HSE06 on r²SCAN geometries predicts that an O atom (bonded to 1 In and 2 Ga; 3.15 Å from the defect) at an O vacancy holding one H (charge +1; as H on metal; the missing O was bonded to 2 Ga and 1 Zn; nearest metals Ga at 1.8 Å, Zn at 1.8 Å, Ga at 2.9 Å, Zn at 3.8 Å and Ga at 3.9 Å) in amorphous form of InGaZnO4 (remark: such values missed their lab check; a learned potential made the glass) has a ¹⁷O C_Q of 5.89 MHz.
r²SCAN+rVV10 on rescaled rev-vdW-DF2 geometries gives O in place of one Co atom in the top plane of the ferromagnetic Co(0001) surface (O relaxes off the site) (remark: the same calculation in rev-vdW-DF2 missed its lab check on pure metals; metastable, as the impurity lies lower away from the site) an energy of substituting oxygen from gaseous H2O less H2 for cobalt, with the removed atom going to ferromagnetic solid cobalt of 1.13 eV and a segregation energy E_seg with respect to the same type of site at a depth of 4.0 Å (negative if this site is favoured) of -1.82 eV.
rev-vdW-DF2 predicts that an ordered monolayer of the silanetriol C12H28O3Si (O-H* + R-Si(OH)3 → O-Si(OH)2R* + H2O, R = dodecyl) on α-cristobalite SiO2(101) surface with 4.9 single silanol groups per nm² (4.9 molecules/nm², 2 per cell) (remark: this kind of calculation missed its lab check; the silanes aren't cross-linked) has a monolayer thickness d between the uppermost atoms of the uncoated substrate and of the molecules, neglecting H of 15.0 angstrom.
r²SCAN-D4/SMD//B3LYP-D4 gives the OH⁻-induced splitting of the Si–N bond of the water-solvated silicon nitride cluster Si(NH2)F2-NH2 (3 added explicit waters, c(etchant) = 1 mol/L, along the associative path) (remark: this method missed its lab check; the change with temperature is unreliable; ωB97M-V's Si-N barriers are far below those from measured etch rates) a log10 of the Eyring rate constant per bond (s⁻¹) at 80 °C and 1 M etchant of 5.6.
r²SCAN+rVV10 gives PH3 adsorbed on bare monoclinic HfO2(-111) (coverage 0.76 per nm², intact) (remark: not checked against measurements) an E_ads (negative for stable adsorption) of -0.77 eV.
rev-vdW-DF2 gives Cr on W's site beside O on Se's site in free-standing monolayer 2H-WSe2 (remark: its spin or shape changed in this method; such values missed their lab check) a transition level ε(0/−) measured from the VBM of 1.39 eV, a transition level ε(0/−) measured down from the CBM of 0.21 eV and a vacuum-referenced (0/-1) charge transition level of -3.93 eV.
r²SCAN+rVV10 gives CoCp2 adsorbed on Ge(100)-(2×1), with one H on each dimer atom (undissociated, 0.78 molecules/nm²) (remark: the gap nearly closes, so it's sensitive to the cell and method) a shortest nonbonded distance from Co of the adsorbed species to H of the substrate surface of 3.29 angstrom, a largest change in Co-C bond length on adsorption of -0.050 angstrom and a largest-magnitude change in C-C bond length on adsorption (signed) of -0.027 angstrom.
HSE06-D3//r²SCAN+rVV10 predicts that HfCp2Cl2 adsorbed on 4H-SiC(0001), with one OH on each top Si atom (undissociated, 1.02 molecules/nm²) (remark: not checked against measurements; an idealized termination) has an E_ads (negative for stable adsorption) of -0.77 eV.
r²SCAN+rVV10 gives Sc-substituted wurtzite AlN (50% cation-site substitution) ((0001) epitaxial film, 0% biaxial strain, alloy modeled by one Al24Sc24N48 SQS) (remark: not checked against measurements) an ε⊥(0) relative to c at fixed strain of 10.24 and an ε∥(0) for E ∥ c at fixed strain of 18.17.
r²SCAN+rVV10 predicts that Mo substituting for Si at the coincidence interface of tetragonal MoSi2(110) with two sheets of graphene (one antisite atom per 0.71 nm², matched at 4:13 surface cells, rotated by 13.9°, graphene strained by 2.1% and 1.8%) (remark: not checked against measurements; an idealized interface, with no sites tried inside the graphene; the antisite atom relaxes over 1 Å off that site) has a min E_seg vs. substitutional solute in bulk MoSi2 (E_seg < 0: segregation favored) of -3.12 eV.
r2SCAN predicts that the nitrogen-germanium pair (N_O–Ge_Zr) in monoclinic zirconium oxide in P21/c (charge -1, at a 4-fold site of O, C1 symmetry, atom: the defect's N, with 1 Ge, 3 Zr and 3 O as neighbours) has a largest principal self-force constant with all other atoms frozen of 23.0 eV/Å², a second-largest eigenvalue of the single-atom Hessian (all other atoms frozen) of 13.4 eV/Å² and an on-site force constant along the softest direction (all other atoms fixed) of 8.93 eV/Å².
transition-state theory on optB88-vdW//r²SCAN+rVV10 predicts that MoO2Cl2 adsorbed on a full inhibitor layer of ethanethiol (bound by EtSH → C2H5S* + ½ H2; 5.0 per nm²), less one molecule per cell, on clean TiN(100) surface (A = 1.78 nm², P = 10 Pa) (remark: not checked against measurements; its electronic state is in doubt; the inhibitors move aside, over an unknown barrier; with estimated vibrations) has a log10 of the equilibrium fractional coverage by the intact molecule at 400 °C, ignoring reactions of 0.0.
ωB97M-V/C-PCM//B3LYP-D4 predicts that the aqueous scission of the silicon–oxygen bond in Si(OH)2F-OSi(OH)3 (a molecular model for SiO2) by H3PO4 in the presence of H3O⁺ (explicit solvation by 3 extra waters, 1 molar etchant in preassociated form, associative channel) (remark: this method missed its lab check; the change with temperature is unreliable) has a log10 of the reaction rate per bond in 1/s from the Eyring equation at 80 °C with the preassociated etchant complex at 1 M of 1.7 and a log10 of the reaction rate per bond in 1/s from the Eyring equation at 160 °C with the preassociated etchant complex at 1 M of 1.6.
scalar-relativistic r²SCAN gives an isolated neutral Hg–Pb atom pair (lowest-lying state found, rV(r)/(Z_1Z_2) in atomic units) (remark: not checked against measurements; lacks spin-orbit coupling, which matters here) a screening function of the repulsive pair potential at 1.2 Å of 0.00224, a screening function of the repulsive pair potential at 1.3 Å of 0.00160, a screening function of the repulsive pair potential at 1.4 Å of 0.00113, a screening function of the repulsive pair potential at 1.5 Å of 0.000788, a screening function of the repulsive pair potential at 1.6 Å of 0.000547 and a screening function of the repulsive pair potential at 1.8 Å of 0.000255.
PBE0-D3(BJ) gives the gas-phase reaction InH2(OH) → InH2 + OH an In-O bond distance to the departing ligand in the reactant complex of 1.994 angstrom, a Σ(Wiberg-Mayer bond orders) to the leaving ligand of 0.83, a relaxed force constant of the bond that breaks of 290 N/m, a Q_Bader(L), L = leaving ligand, reactant geometry of -0.65 e and an unrelaxed electronic dissociation energy of 393 kJ/mol.
r²SCAN ΔSCF on r²SCAN+rVV10 geometries gives a Ge atom (in ClGe; bonded to Cl, and to 3 Ru of the surface) of reacted GeCl4 (split into ClGe (on Ru) and 3 × Cl (on Ru)) on bare Ru(0001) (coverage 0.99 per nm²) (remark: its lab check passed, but had no case like this; a 3p hole stands in for the 3d one; other products may be lower) an EB(Ge 3d5/2) (EF = 0, calibrated to one experimental line) of 28.88 eV.